Simulation summary

* amorphous gallium zinc oxide with an atomic Ga:Zn ratio of 2:1, 96 O atoms, pristine structure from quench run 4: r²SCAN (remark: such values missed their lab check; a learned potential made the glass) average magnitude of the ¹⁷O quadrupole coupling constant C_Q over all O atoms 4.74 MHz, average absolute nuclear quadrupole coupling constant (C_Q) of ¹⁷O for the 4 sites with 2-fold metal coordination 4.85 MHz, average absolute nuclear quadrupole coupling constant (C_Q) of ¹⁷O for the 80 sites with 3-fold metal coordination 5.10 MHz, average absolute nuclear quadrupole coupling constant (C_Q) of ¹⁷O for the 12 sites with 4-fold metal coordination 2.31 MHz
* initial complex formed between TaCl5 and CH3CH2OH in the gas phase before protolytic cleavage to Ta(CH3CH2O)Cl4 and HCl, singlet state: PW6B95-D3(BJ)//ωB97X-D3(BJ) (remark: not checked against measurements) 298 K enthalpy referenced to the isolated reactants -88.1 kJ mol⁻¹
* one additional H atom incorporated in an amorphous W2C matrix, single-cell value, site of lowest energy, neighbors W (1.88 Å), W (1.93 Å), W (2.00 Å): r²SCAN (remark: a learned potential made the glass) vibrational frequency ν_min of H (lowest of 3 modes, fixed host) 879 cm^-1, middle of the three H normal-mode frequencies in a rigid host 1178 cm^-1, highest of the three normal-mode frequencies of hydrogen in a rigid host 1338 cm^-1
* OsSi (Pm-3m), free-standing 0.81 nm diameter [100] nanowire, 12 atoms per unit cell, composition Os6Si6: r²SCAN (remark: not checked against measurements; magnetic here, unlike the bulk, perhaps spuriously) energy per atom relative to the bulk crystal at 0 K 0.985 eV per atom, excess energy per unit nominal surface area at 0 K 2.52 J/m^2
* monoclinic HfO2, (In(Hf)–N(O)) defect complex, most stable configuration of each charge state: HSE (remark: not checked against measurements) minimum eigenvalue of the elastic dipole tensor P(q = +4), electron chemical potential at the VBM (positive for a defect that expands the host) 9.4 eV, P2 (principal elastic dipole components ordered P1 ≤ P2 ≤ P3, positive = expansive), q = +4, EF = E_VBM 21.3 eV, maximum principal elastic dipole, charge +4, EF − E_VBM = 0 (positive for expansion) 24.4 eV
* glassy Zr2Al2O7, reaction Zr-O + NH3 → Zr-NH2 + H-O of one molecule with one Zr-O bond, averaged over 3 representative bonds: r²SCAN on r²SCAN+rVV10 geometries (remark: barely checked against measurements; a learned potential made the glass; probably about 0.2 eV too low, to judge by coupled cluster on molecules; the search is unsure in glasses with a metal; at some sites the attacked bond doesn't fully break; at some sites it includes a lasting rearrangement of the glass) transition-state energy relative to the gas-phase molecule and pristine glass 3.83 eV
* Y2O3(111) (bixbyite, hydroxylated, bridging OH: 3.1 nm⁻²), Ti atom (in Cl3Ti; bonded to 3 Cl, and to 2 O of the surface) of the adsorbed product of the step O-H* + TiCl4 → O-TiCl3* + HCl, surface coverage 0.52 nm⁻²: HSE06 ΔSCF on r²SCAN+rVV10 geometries (remark: not checked against measurements; the product may have lower forms; less sure, as electrons probably drifted into a level that the hole pulls down; less sure for a transition metal in a compound) Ti 2p3/2 core-level shift with respect to Ti bound to 4 Cl atoms in gaseous TiCl4 -4.08 eV
* wurtzite GaN, (Zn(Ga)–V(Ga)) defect complex, charge -1, spin 3/2, about C1 symmetry, nucleus: N with 3 Ga at 1.93 Å, 3.54 Å from the atom with the most spin: PBEsol on HSE06 geometries ¹⁴N Fermi contact hyperfine constant 7.74 MHz, axial part b of the ¹⁴N hyperfine interaction (A∥ = a_iso + 2b) 9.18 MHz, e²Qq/h (¹⁴N) 2.17 MHz, spin-up minus spin-down electron count in the atom's Voronoi cell 0.614 electrons
* first transition state in the aqueous cleavage of the Si-H bond of Si(OH)3-H by HF with H3O⁺, 3 further explicit waters, etchant at 1 mol/L, its parts already together, associative path; at this point: Si-F forms and H transfer: ωB97M-V/SMD//B3LYP-D4 Si-H WBO (bond to leaving group) 0.84, partial charge on the central Si from IAO population analysis 1.67 e, intrinsic atomic orbital (IAO) charge of the departing hydrogen -0.21 e, Wiberg bond index of the forming Si–F bond 0.21
* 1T-HfS2 (P-3m1), interstitial Fe: r²SCAN+rVV10 with HSE06 band edges (remark: a lower state may be missing; such peaks were too low in GaN) luminescence band maximum for radiative capture of a hole by the defect with charge +1 0.85 eV
* β-Si3N4(0001) (NH2: 6.0 nm⁻², NH: 6.0 nm⁻²), band of the rock of CH2 bonded to two C (mixed with the rock of CH3 bonded to C; one mode per cell) at the reacting site after the step N-H* + Ru(EtCp)(dmpd) → N-Ru(EtCp)* + Hdmpd (dmpd = 2,4-dimethylpentadienyl), cell covering 1.5 square nanometres: r²SCAN+rVV10 (remark: the product may have lower forms) assigned motion's contribution to the vibrational band 33 %
* amorphous InGaZnO4 generated with a cooling rate of 270 K/ps, Ga atom (bonded to 4 O; 3.41 Å from the defect) at an O vacancy with one H 2.7 Å away (charge -1; as H on metal; the missing O was bonded to 1 In, 1 Ga and 1 Zn; the metals nearest to the vacant site are In at 1.3 Å, Ga at 1.6 Å, Zn at 2.7 Å, In at 3.1 Å and Ga at 3.4 Å): HSE06 on r²SCAN geometries (remark: such values missed their lab check; a learned potential made the glass; metals trap two of the electrons, and in HSE06 such forms are almost never as stable as charge +1) ⁷¹Ga C_Q -13.0 MHz